Computed values

According to GGA-PBEsol, cadmium at the magnesium position (Cd_Mg) in Mg2O4Si (#227) (1 in 16) (remark: doubtful: two programs disagree under PBEsol) has a substitution energy of 4.23 eV.